DFT results

* amorphous SiO2 surface bearing 4.1 OH groups per nm², reaction O-H* + MoCl5 → O-MoCl4* + HCl at a full inhibitor layer of (dimethylamino)dimethyl(3,3,3-trifluoropropyl)silane (bound by SiMe2(C2H4CF3)(NMe2) + H* → SiC5H10F3* + C2H7N; 2.1 per nm²), supercell area of 1.45 nm²: r2SCAN+rVV10 (remark: an unconfirmed saddle; one patch of a glass that a learned potential made; the slab has a lower form) reacting H-Cl distance at the transition state 1.44 Å, reacting Mo-O distance at the transition state 1.93 Å, reacting O-H distance at the transition state (shortest of 3) 0.99 Å, reacting O-H distance at the transition state (longest of 3) 1.63 Å, reacting Mo-Cl distance at the transition state 2.65 Å